* (111) surface of silicon with one H atop every top-layer Si atom, etch step H2O2(g) → H2O (near the surface, with no covalent bond to it) + O (on a further Si and a further H), with the surface's Si-H parted (the first reaction of H2O2 near the Si-H end group's bond of (*Si)3SiH), 1.15 nm² supercell: r2SCAN+rVV10 O···O separation in the transition state, a bond that is broken 1.84 Å, lower bound on the magnitude of the transition-state imaginary frequency 1159 cm-1